First-principles data

Within r2SCAN, Ag7 Ga2 Mg1 Sn2 (No. 65) is found to have a real permittivity ε′ at 633 nm of -19 and an ε2 at 633 nm of 18.
Nb3W (Fm-3m) was studied in r2SCAN, where its real permittivity ε′ at 633 nm equals -2.4 and its ε2 at 633 nm equals 21.
PtTeS (P3m1) was studied in r²SCAN+rVV10, where its real permittivity ε′ at 633 nm equals 6.6 and its ε2 at 633 nm equals 25.
Within r2SCAN, Er1 Ga2 (No. 191) is found to have a real permittivity ε′ at 633 nm of 5.8 and an ε2 at 633 nm of 17.
Within r2SCAN, Cu1 La1 Pt1 Sn2 (No. 11) is found to have a real permittivity ε′ at 633 nm of 0.41 and an ε2 at 633 nm of 16.
Pu2C3-type lanthanum sesquicarbide was studied in r2SCAN, where its real permittivity ε′ at 633 nm equals -2.5 and its ε2 at 633 nm equals 5.9.
Within r2SCAN, Ca2Ir2Zn3Sn (Cm) is found to have a real permittivity ε′ at 633 nm of -9.4 and an ε2 at 633 nm of 17.
Within r2SCAN, Ga1 Rh4 Sn3 Sr2 (No. 115) is found to have a real permittivity ε′ at 633 nm of -5.9 and an ε2 at 633 nm of 14.
Within r2SCAN, Hf1 Mg1 Pt1 Rh1 (No. 216) is found to have a real permittivity ε′ at 633 nm of -3.4 and an ε2 at 633 nm of 6.8.
Rh4 Zr3 (No. 148) was studied in r2SCAN, where its real permittivity ε′ at 633 nm equals 3.2 and its ε2 at 633 nm equals 23.
Ag5 Ba2 Ga4 (No. 12) was studied in r2SCAN, where its real permittivity ε′ at 633 nm equals -2.7 and its ε2 at 633 nm equals 18.
Ge1 Rh1 Ru1 V1 (No. 119) was studied in r2SCAN, where its real permittivity ε′ at 633 nm equals 19 and its ε2 at 633 nm equals 32.
Within r2SCAN, Al3 Ga4 In1 La2 (No. 115) is found to have a real permittivity ε′ at 633 nm of -4.5 and an ε2 at 633 nm of 28.
Within r2SCAN, Al1 Cu1 (No. 187) is found to have a real permittivity ε′ at 633 nm of -10 and an ε2 at 633 nm of 36.
Al1 Ge2 Ta5 (No. 140) was studied in r2SCAN, where its real permittivity ε′ at 633 nm equals 5.1 and its ε2 at 633 nm equals 20.
Au2 Ca1 La3 (No. 26) was studied in r2SCAN, where its real permittivity ε′ at 633 nm equals -8.3 and its ε2 at 633 nm equals 17.
Y2FeZn (P4/mmm) was studied in r2SCAN, where its real permittivity ε′ at 633 nm equals 0.68 and its ε2 at 633 nm equals 10.
Within r2SCAN, YHfAg6 (Pmm2) is found to have a real permittivity ε′ at 633 nm of -1.6 and an ε2 at 633 nm of 15.
Dy1 Ge1 Sn1 (No. 63) was studied in r2SCAN, where its real permittivity ε′ at 633 nm equals -1.9 and its ε2 at 633 nm equals 18.
LaCo2GeB (I4mm) was studied in r2SCAN, where its real permittivity ε′ at 633 nm equals 0.72 and its ε2 at 633 nm equals 17.
Hf1 Ir1 Mg1 Pd1 (No. 216) was studied in r2SCAN, where its real permittivity ε′ at 633 nm equals -6.2 and its ε2 at 633 nm equals 8.3.
Within r2SCAN, As1 C1 Hf1 V1 (No. 186) is found to have a real permittivity ε′ at 633 nm of 2.5 and an ε2 at 633 nm of 17.
Within r2SCAN, Al3 Hf1 Pd4 (No. 166) is found to have a real permittivity ε′ at 633 nm of -1.2 and an ε2 at 633 nm of 18.
Within r2SCAN, Ba2Ni5Si4 (C2/m) is found to have a real permittivity ε′ at 633 nm of -1.6 and an ε2 at 633 nm of 12.